With N12, we obtain for C1 N1 O1 Ti6 (space group P42nm, No. 102) a calculated bandgap of 0.00 eV.
With r²SCAN, we obtain for Cr1 V8 W3 (space group C2/m, No. 12) a calculated bandgap of 0.00 eV.